The initial uptake of tricarbonyl(trimethylenemethane)ruthenium after the inhibitor (dimethylamino)trimethylsilane (100 Pa; a layer with a one-molecule gap in each cell wherever it stays) on Si0.5Ge0.5(100)-(2×1), with one H on each dimer atom versus amorphous SiO2 with 4.1 OH per nm² (at 10 Pa precursor) was studied in transition-state theory on HSE06-D3(BJ)//r2SCAN+rVV10 (no better than guessing on published processes) (remark: r2SCAN+rVV10 missed its lab check on sticking probabilities; first steps on ideal surfaces, not a film's selectivity; one patch of a glass that a learned potential made; the reference surface relaxed to a lower form; the slab has a lower form; this approach missed its lab check on selectivity; uptake on H-terminated SiGe is rough; uptake on SiO2 is rough), where its log10 of the uptake rate on H-terminated SiGe over that on SiO2 (150 °C) equals 2.8.